Simulation summary

[a mean-field microkinetic model on rev-vdW-DF2 (worse than guessing on published processes)] thermal ALD of Cu on Cu(111) from Cu(hfac)(cod), then O3, then H2, doses: 10 Pa for 2 s then 100 Pa for 10 s then 100 Pa for 10 s, with 5 s purges, cod: 1,5-cyclooctadiene, hfac: hexafluoroacetylacetonate (remark: this model missed its lab check; the precursor already loosens a ligand as it lands; the model has no sink for the precursor's carbon, so any that stays limits growth; no sign that the precursor is stable; saturation is unsure, as dense layers rebuild the surface; rests on which adsorbates are assumed to crowd each other; the precursor may go on decomposing, so the real window may end far lower; the film may be impure): upper edge of the ALD window within the scanned range of 50 to 400 °C = 400 °C
[a mean-field microkinetic model on optB88-vdW//rev-vdW-DF2 (worse than guessing on published processes)] thermal ALD of Ru on Ru(10-15) from Ru(dmpd)2, then O3, then H2, doses: 10 Pa for 2 s then 100 Pa for 10 s then 100 Pa for 10 s, with 5 s purges, dmpd: 2,4-dimethylpentadienyl (remark: this model missed its lab check; every site acts as a step edge in the model; the precursor already loosens a ligand as it lands; the model has no sink for the precursor's carbon, so any that stays limits growth; no sign that the precursor is stable; the window has gaps): upper edge of the ALD window within the scanned range of 50 to 400 °C = 400 °C
[a mean-field microkinetic model on r²SCAN+rVV10//rev-vdW-DF2 (worse than guessing on published processes)] thermal ALD of Ir on Ir(211) using Ir(EtCp)(CHD) and H2, doses: 10 Pa for 2 s then 100 Pa for 10 s, with 5 s purges, chd: 1,3-cyclohexadiene (remark: this model missed its lab check; every site acts as a step edge in the model; the precursor already loosens a ligand as it lands; the model has no sink for the precursor's carbon, so any that stays limits growth; no sign that the precursor is stable; near this end, a gap in growth may be false, as a full layer can jam in the model): upper edge of the ALD window within the scanned range of 50 to 400 °C = 75 °C
[a mean-field microkinetic model on optB88-vdW//rev-vdW-DF2 (worse than guessing on published processes)] thermal ALD of Co on Co(0001) from Co(EtCp)2, then O2, doses: 10 Pa for 2 s then 100 Pa for 10 s, with 5 s purges (remark: this model missed its lab check; the growth of metal is probably false, as such processes give oxides; the model has no sink for the precursor's carbon, so any that stays limits growth; no sign that the precursor is stable; saturation is unsure, as dense layers rebuild the surface): upper edge of the ALD window within the scanned range of 50 to 400 °C = 400 °C
[a mean-field microkinetic model on rev-vdW-DF2 (worse than guessing on published processes)] H2-based thermal ALD of rhodium on Rh(100) from the acetylacetonate precursor Rh(C2H4)2(acac), doses: 10 Pa for 2 s then 100 Pa for 10 s, with 5 s purges, acac: acetylacetonate (remark: this model missed its lab check; the model has no sink for the precursor's carbon, so any that stays limits growth; no sign that the precursor is stable; rests on which adsorbates are assumed to crowd each other; the precursor may go on decomposing, so the real window may end far lower; the film may be impure): upper edge of the ALD window within the scanned range of 50 to 400 °C = 300 °C